Computed values

| Crystal | Space group | System | Theory | Remark | Result |
|---|---|---|---|---|---|
| BaSrSi(100) surface | Pnma, #62 | 12.6 Å thick film | LDA | - | electron affinity 0.57 eV |
| In₃Al₂PAs₄(100) surface | Imm2, #44 | 6.2 Å thick film | HSE06 | - | theoretical smallest direct gap 1.275 eV |
| CsK₂Au₃Sb₂ | R3̄m, #166 | neutral point defect Cs_K, 32-site supercell, all Δμ = 0 relative to the elemental phases | HSE06 | doubtful: it includes the strain energy of another functional's geometry | formation energy 0.18 eV |
| Mn5Si3-type Zr₅Si₃ | - | point defect Mo_Zr (8-fold site), on 1 of 20 sublattice sites | HSE06 | - | density of states within about 0.4 eV of the Fermi level 0.398 states/eV per atom |
| Ba₃Au₄Cu₂(110) surface | C2/m, #12 | 8.5 Å thick film | HSE06 | - | theoretical band gap 0.00 eV |
| ZnIn₂S₂Se₂ | P1, #1 | point defect Cd_Zn, on 1 of 5 sublattice sites | PBEsol | - | substitution energy 0.27 eV |
| HfMoGa₆ | P4/mmm, #123 | neutral point defect Hf_Ga (next to 8 Ga and 4 Hf), 32-site supercell, all Δμ = 0 relative to the elemental phases | r2SCAN | - | formation energy 1.30 eV |
| YNi₄P₂(001) surface | P4₂/mnm, #136 | 7.1 Å thick film | PBEsol | - | work function 4.32 eV |
| Zr₂SnPtSe₈ | P3m1, #156 | neutral point defect V_Se (site 8 of 8), 36-atom supercell | HSE06+D3(BJ) | - | theoretical widest gap near the Fermi level 0.233 eV; theoretical gap between filled and empty levels 0.000 eV |
| In₂Ga₄PAs₅ | P3m1, #156 | neutral point defect As_Ga (site 3 of 4), 36-atom supercell | HSE06 | doubtful | theoretical widest gap near the Fermi level 0.325 eV |
| LaFeSi2 | Cmcm | (100) surface, 8.2 Å film | BEEF-vdW | - | density of states within about 0.2 eV of the Fermi level 0.705 states/eV per atom; spin polarisation near the Fermi level -20.27 %; largest spin moment on one atom 2.043 μB |
| Cs₂Tl₃Cl₅ | C2/m, #12 | - | HISS | - | theoretical band gap 4.24 eV |
| Ba₂Cu₂BiS₅ | C2/m, #12 | - | PBEsol | - | formation energy -1.08 eV per atom |
| HfZrTaS₆ | - | point defect P_S (next to 1 Hf and 2 Zr) in a sheet, on 1 of 18 sublattice sites | r2SCAN | - | substitution energy 1.90 eV |
| Ga5NPAs3 | Cm | (010) surface, 7.6 Å film | HSE06 | - | electron affinity 3.56 eV |
| Sc₂Co₃Cu₂Au₂ | Fmm2, #42 | - | PBEsol | doubtful: the cell and its end members may not have kept one structure | energy of mixing from Sc2Co3Cu4 and Sc2Co3Au4 in the Fmmm structure -37.42 meV/atom |